Crystal	Symmetry	Case	Theory	Result
lautite (CuAsS)	-	(100) surface plane, 17.1 Å thin film	PBE	electron affinity 4.3 eV
MgZn2Te3	P3m1	(11-20) surface, 8.9 Å film	PBE	ionization energy 5.4 eV